Q: What does r2SCAN give for Zn$_{2}$PtNi$_{5}$ (Cmmm, orthorhombic)?
A: The 11 component of the elastic stiffness tensor in Voigt notation is 250 GPa, the 12 component of the elastic stiffness tensor in Voigt notation is 171 GPa, the 13 component of the elastic stiffness tensor in Voigt notation is 174 GPa, the 22 component of the elastic stiffness tensor in Voigt notation is 256 GPa, the 23 component of the elastic stiffness tensor in Voigt notation is 167 GPa and the 33 component of the elastic stiffness tensor in Voigt notation is 243 GPa.

Task: estimate the r2SCAN result for Al$_{4}$Ga$_{3}$Sr$_{2}$Ge (P$\bar{4}$m2, tetragonal).
Answer: ⟨V$_{Bader}$⟩(Sr) 19.4 Å³, ⟨V$_{Bader}$⟩(Ga) 30.0 Å³, ⟨V$_{Bader}$⟩(Al) 14.0 Å³ and ⟨V$_{Bader}$⟩(Ge) 29.2 Å³

Task: estimate the r2SCAN result for Pt$_{3}$NiB$_{2}$ (C2/m, monoclinic).
Answer: calculated E$_{g}$ (with SOC) 0.00 eV

Q: What does r2SCAN give for Zn$_{3}$Mo$_{3}$C (Fd$\bar{3}$m, cubic)?
A: The per-atom electron population of the occupied Mo(4d) states is 5.4, the barycentre of the filled part of the Mo 4d band referenced to the Fermi energy is -2.82 eV, the per-atom electron population of the occupied Zn(3d) states is 9.9, the barycentre of the filled part of the Zn 3d band referenced to the Fermi energy is -7.74 eV, the per-atom electron population of the occupied C(2p) states is 3.2 and the barycentre of the filled part of the C 2p band referenced to the Fermi energy is -4.94 eV.

Task: estimate the r2SCAN result for ordered LaMg$_{0.25}$Zn$_{0.75}$ (Pmmm, orthorhombic).
Answer: imaginary part of the interband dielectric function at 3 eV 8.7 and imaginary part of the interband dielectric function at 5 eV 5.8

Q: What does r2SCAN give for AgCuSc (P4/mmm, tetragonal)?
A: The free-carrier plasma energy without interband screening is 4.32 eV, the smallest eigenvalue of the unscreened plasma frequency tensor is 3.55 eV, the lowest bulk plasmon energy is 11.06 eV, the fraction of incident sunlight absorbed by an opaque specimen is 49 %, the light transmittance τ$_{v}$ of a 10 nm layer is 25 % and the width of the photon-energy range with hyperbolic dispersion is 0.00 eV.

Task: estimate the r²SCAN+rVV10 result for C$_{2}$H$_{4}$N$_{4}$O$_{2}$S$_{2}$ (P2$_{1}$/c, monoclinic).
Answer: average Bader charge of C 0.70 e, average Bader charge of H 0.50 e, average Bader charge of O -1.39 e, average Bader charge of N -1.08 e and average Bader charge of S 1.85 e

Q: What does r2SCAN give for K3LiCu2F9 (P-3m1)?
A: The spacing between the uppermost valence band and the next one of like spin is 0.91 eV.

Task: estimate the r²SCAN+rVV10 result for C$_{9}$H$_{10}$BrNO (Cc, monoclinic).
Answer: per-atom electron population of the occupied N(2p) states 3.5, normalized first moment of the occupied N 2p projected density of states about the VBM -3.11 eV, per-atom electron population of the occupied Br(4p) states 5.0 and normalized first moment of the occupied Br 4p projected density of states about the VBM -2.30 eV

Q: What does r2SCAN give for BaSrSi2 (Pmc21)?
A: The PDOS(E$_{F}$) of barium 5d orbitals per eV per atom of Ba is 0.27, the PDOS(E$_{F}$) of strontium 4d orbitals per eV per atom of Sr is 0.22 and the PDOS(E$_{F}$) of silicon 3p orbitals per eV per atom of Si is 0.095.

Q: What does r²SCAN+rVV10 give for Eu5Bi3 (P63/mcm)?
A: The net magnetization is 4.50 μB per atom.

Task: estimate the r²SCAN+rVV10 result for PdTe2 (P-3m1).
Answer: average Bader charge of Pd -0.17 e and average Bader charge of Te 0.08 e

Q: What does r2SCAN give for Tm5As2O10Cl (C2/m)?
A: The electron effective mass m* is 1.60 m_0.

Task: estimate the r2SCAN result for PtCo$_{6}$La$_{12}$ (Im$\bar{3}$, cubic).
Answer: logarithmic volume derivative of the magnetic moment 2.56 and K 40.9 GPa

Q: What does r²SCAN+rVV10 give for TaSe$_{2}$Br$_{2}$ (P$\bar{1}$, triclinic)?
A: The E$_{f}$ is -0.82 eV/atom.

Task: estimate the r2SCAN result for Pd$_{4}$Ti$_{2}$ZrSb$_{4}$ (I$\bar{4}$2m, tetragonal).
Answer: 11 component of the elastic stiffness tensor in Voigt notation 157 GPa, 12 component of the elastic stiffness tensor in Voigt notation 96.2 GPa, 13 component of the elastic stiffness tensor in Voigt notation 93.6 GPa, 33 component of the elastic stiffness tensor in Voigt notation 150 GPa, 44 component of the elastic stiffness tensor in Voigt notation 49.8 GPa and 66 component of the elastic stiffness tensor in Voigt notation 55.7 GPa